Computed values

## β-Si3N4(0001) with 6.0 NH2 and 6.0 NH per nm², reaction N-H* + VOCl3 → N-VOCl2* + HCl (first ligand exchange), 1.50 nm² cell
r2SCAN+rVV10 results
ZPE contribution to the surface reaction barrier E$_a$, referenced to the adsorbed reactant: -0.14 eV
ZPE(TS) − ZPE(separated reactants): -0.07 eV
change in the pre-reaction adsorption energy on including ZPE: 0.06 eV
zero-point vibrational energy (ZPVE) correction to the reaction energy between separated reactants and separated products: -0.15 eV

## H-Ge(111) surface with each top Ge atom singly terminated, etch step (*Ge)SiH(OH)2 → *GeH + Si(OH)2(g) (Si(OH)2 leaving), cell area 1.25 nm²
r2SCAN+rVV10 results
remark: the group first parts from its back bond
ZPVE correction to the barrier height: -0.12 eV

## GaN(10-10) with coadsorbed OH (one on each surface Ga) and H (one on each surface N), etch step *NH + HF(g) → F (on 1 Ga) + *NH-H (HF splitting its H-F bond), cell area 0.99 nm²
r2SCAN+rVV10 results
zero-point contribution to the activation barrier measured from the adsorbed reactant: -0.09 eV
ΔZPE (separated reactants → TS): -0.01 eV
ZPE(adsorbed reactant state) − ZPE(separated reactants): 0.08 eV
ΔZPE of reaction, from isolated reactants to product: 0.12 eV

## wurtzite ZnO(0001) with a bridging hydroxyl coverage of 5.6 OH/nm², reaction O-Sn(OMe)3* + H2O → O-Sn(OH)(OMe)2* + MeOH (co-reactant's ligand exchange; following O-H* + Sn(OMe)4 → O-Sn(OMe)3* + MeOH; the grafted Sn is bonded to one O and one OH of the surface), 1.08 nm² supercell
r2SCAN+rVV10 results
remark: the polar slab has an unscreened field
ZPE contribution to the surface reaction barrier E$_a$, referenced to the adsorbed reactant: -0.13 eV
ZPE(TS) − ZPE(separated reactants): 0.00 eV
change in the pre-reaction adsorption energy on including ZPE: 0.13 eV
zero-point vibrational energy (ZPVE) correction to the reaction energy between separated reactants and separated products: 0.05 eV

## amorphous SiO$_2$ (4.1 F nm⁻²), ligand transfer F* + BBr3 → Br* + BFBr2, which hands Br to a top Si atom (originally bonded to 3 O and 1 F), 1.45 nm² supercell
r2SCAN+rVV10 results
remark: one patch of a glass that a learned potential made; the surface is metastable, as it has a lower form
zero-point energy contribution to the activation energy from the adsorbed state: -0.02 eV
ΔZPE of the transition state relative to the separated reactants: -0.01 eV
ZPE contribution to the adsorption energy of the unreacted adsorbed state: 0.01 eV
zero-point vibrational energy correction to the overall reaction energy, separated reactants to separated products: 0.00 eV

## amorphous Si2N2O with 1.7 NH2, 3.4 OH and 3.4 NH per nm², reaction NH2* + H2S → SH* + NH3 (surface group's replacement), cell area 1.18 nm²
r2SCAN+rVV10 results
remark: one patch of a glass that a learned potential made
zero-point vibrational energy (ZPVE) correction to the barrier from the adsorbed state: 0.11 eV
ΔZPE (separated reactants → transition state): 0.17 eV
vibrational zero-point contribution to the adsorption energy ΔE$_{ads}$ in the pre-reaction complex: 0.06 eV

## hydroxyl-covered α-Al$_2$O$_3$(0001) surface bearing 15.3 bridging OH groups nm⁻², reaction O-AlEt2* + H2O2 → O-AlEt(OEt)* + H2O (oxidant's insertion; following O-H* + AlEt3 → O-AlEt2* + C2H6; the grafted Al is bonded to one O and one OH of the surface), 1.37 nm² supercell
r2SCAN+rVV10 results
ZPE contribution to the surface reaction barrier E$_a$, referenced to the adsorbed reactant: -0.04 eV
ZPE(TS) − ZPE(separated reactants): 0.02 eV
change in the pre-reaction adsorption energy on including ZPE: 0.07 eV
zero-point vibrational energy (ZPVE) correction to the reaction energy between separated reactants and separated products: 0.02 eV

## clean InP(111)A-2×2, reaction Si2H6(g) → SiH3* + SiH3* (dissociative adsorption; SiH3 goes to the In atom and SiH3 to the P atom) at two bonded surface atoms (bare In and bare P), 1.80 nm² cell
r2SCAN+rVV10 results
ZPE contribution to the surface reaction barrier E$_a$, referenced to the adsorbed reactant: -0.03 eV
ZPE(TS) − ZPE(separated reactants): 0.00 eV
change in the pre-reaction adsorption energy on including ZPE: 0.03 eV
ΔZPE of reaction (separated reactants → product): 0.04 eV